Simulation summary

We ran r2SCAN+rVV10 on the band of the Si-O stretch of OH bonded to Si (mixed with the bend of OH bonded to Si; motion of the slab's own bonds; the lower in wavenumber of 2 such; one mode per cell) at the reacting site after the step O-H* + HfCp2Cl2 → O-Hf(C5H5)2Cl* + HCl on (101)-oriented alpha-cristobalite SiO₂ with 4.9 Q3 Si-OH surface sites per nm² (lateral cell size 1.6 nm²) (remark: not checked against measurements; the product may have lower forms) and found that its surface-normal component of the infrared intensity per cell is 24 km/mol.